First-principles data

crystal, space group, case, functional, remark, result
Mg on S's site in free-standing monolayer 2H-WS2, -, -, r2SCAN+rVV10, -, most stable charge with Fermi level in mid gap 0.00 e
Pt_i (intralayer) in free-standing monolayer 2H-MoTe2, -, -, HSE, -, most stable charge with Fermi level in mid gap 0.00 e; highest stable charge 1 e; lowest stable charge -1 e
two C atoms substituting for neighbouring Se atoms in the same atomic plane of free-standing monolayer 2H-WSe2, -, -, HSE, -, most stable charge with Fermi level in mid gap 0.00 e; highest stable charge 0.00 e; lowest stable charge -1 e
Al_i (intralayer) in free-standing monolayer 2H-MoSe2, -, -, r2SCAN+rVV10, its charges may be different centres, most stable charge with Fermi level in mid gap 0.00 e
Si adatom defect in free-standing monolayer MoSi2N4, -, -, rev-vdW-DF2, -, most stable charge with Fermi level in mid gap 0.00 e
zinc-blende GaP, F-43m, "Li on Ga's site, with the pure elements as reservoirs", HSE, not checked against measurements, most stable charge with Fermi level in mid gap -2 e; formation energy with Fermi level at valence band top (charge -1) 2.83 eV; formation energy with Fermi level at valence band top (charge -2) 3.36 eV